Simulation summary

formula & space group & method & remark & result \\
\hline
orthorhombic NbAuAl & #63 & r2SCAN+D3(BJ)-ATM & - & average DOS within approximately ±0.4 eV of the Fermi level 0.636 states/eV per atom \\
tetragonal InGaS$_2$ & #140 & r²SCAN & - & average DOS within approximately ±0.4 eV of the Fermi level 0.087 states/eV per atom \\
tetragonal Mo$_4$Ir$_3$Rh & #139 & r²SCAN & - & average DOS within approximately ±0.4 eV of the Fermi level 0.564 states/eV per atom; maximum zone-centre phonon frequency ω$_{max}$ of the modelled cell 212.5 1/cm; alloy formation enthalpy from the P4/mmm parent compounds MoIr and MoRh -4.059 meV per atom \\
orthorhombic MnCoPtAu & #47 & AM05 & not the ground state & average DOS within approximately ±0.4 eV of the Fermi level 1.155 states/eV per atom; largest local spin magnetic moment μ$_{spin}$ 3.766 μB \\